DFT results

[MACE-MPA-0 (machine-learned potential)] InLiSi2O6 (Pmm2, No. 25): shear modulus (Hill average) = 59.39 GPa, Young's modulus (Hill average) = 155.2 GPa, Poisson's ratio (Hill average) = 0.307, longitudinal speed of sound in a polycrystal = 7.063 km/s, transverse speed of sound in a polycrystal = 3.728 km/s, elastic Debye temperature = 564.1 K
[DFT (r2SCAN)] SnO2, sheet (remark: doubtful): electron affinity = 5.20 eV